Formula  Space group  Functional  Plasma frequency ω_p [eV]  √⟨v_F²⟩ [×10⁵ m/s]  Product of resistivity and mean free path [×10⁻¹⁶ Ω m²]  Smallest intraband plasma frequency [eV]  Plasma frequency along the direction where it is highest [eV]  Best-axis ρλ [×10⁻¹⁶ Ω m²]
TiPS  Immm, orthorhombic  r²SCAN  1.43  3.21  87.0  0.63  2.18  40.9
La₃As₂S  Immm, orthorhombic  r2SCAN+rVV10  3.63  6.86  26.1  3.35  3.77  24.4
Sr₂Pd₂Zn₃  C2/m, monoclinic  r²SCAN  4.29  5.86  16.8  3.48  4.68  14.5
Zn₃In₂Ga₄  Fmmm, orthorhombic  r²SCAN  8.11  12.2  9.63  7.87  8.42  8.83
La₂Co₂PdP₄  P4̄m2, tetragonal  r²SCAN  2.57  3.62  28.4  1.17  3.04  20.8
VPt2Ag  P4/mmm  r²SCAN  5.06  4.57  9.51  3.81  5.59  8.03
Ta₄VW₃  Pmmm, orthorhombic  r²SCAN  5.02  4.51  9.74  3.99  6.02  7.09
Y₃Zn₃Al₂  Cmcm, orthorhombic  r²SCAN  2.84  3.21  22.1  2.60  3.25  17.5
HfCo4B4  P42/n  r²SCAN  1.20  1.68  64.1  1.04  1.27  58.4
AgSn₂  I4/mmm, tetragonal  r²SCAN  7.83  11.9  10.4  6.29  8.50  9.12
Sr₂ScPd₃Sb₄  P4̄m2, tetragonal  r²SCAN  3.36  4.79  25.4  1.25  4.02  18.7
Mg₃Zn₂Ga₄  C2/m, monoclinic  r²SCAN  6.18  10.1  13.8  5.59  7.06  11.3
Sr₂AuGaN  P2₁/m, monoclinic  r²SCAN  2.80  3.42  24.3  1.73  4.02  14.2
TlSn₂Br₆  C2/m, monoclinic  r2SCAN+rVV10  2.74  8.65  56.6  0.13  4.73  18.9
DyMnGa  P-62m  r²SCAN  1.59  2.22  47.5  0.77  2.52  19.4
Zr₂TiTe₄  C2/m, monoclinic  r2SCAN+rVV10  1.89  2.62  40.3  1.39  2.26  31.1